First-principles data

DFT (r2SCAN) gives the (100) surface of Ti3GaC4 [Pm-3m] a surface energy of 1.47 J/m².
DFT (r2SCAN) gives orthorhombic Sc$_5$Co$_2$In$_4$ [Pbam, orthorhombic] an energy of formation of -0.49 eV per atom.
DFT (r2SCAN) predicts that the rhombohedral CaIrF$_6$ (0001) surface [R-3, rhombohedral] (remark: perhaps lowered by a distortion) has a surface energy of 0.51 J/m².
DFT (r2SCAN) gives orthorhombic Mg$_2$Au$_5$Ga [Pbam, orthorhombic] a volume of 17.1 Å³ per atom.
DFT (r2SCAN) gives a chlorine interstitial in rhombohedral Pt$_5$Cu$_3$ [R-3m, rhombohedral] a binding energy of one added Cl atom of -3.01 eV, a volume that one added Cl atom takes up of 17.3 Å³ and a change of the cell's net moment with one Cl atom added of 0.00 μB.
DFT (r2SCAN) predicts that Gd2ReO5 [P4/n] has a largest atomic moment of 6.85 μB, a magnetisation of 0.00 T and a lead of parallel spins over the best other order of -2 meV per magnetic atom.
a search for surface states (r2SCAN) predicts that NdLuO3 [Pnma] (remark: may differ on a face or cut of like energy; 4f levels left out) has a calculated semilocal surface band gap of 3.41 eV.
DFT (r2SCAN) gives the tetragonal ScPd$_7$Si$_2$ (1 0 0) surface [I4/mmm, tetragonal] a work function of 4.54 eV.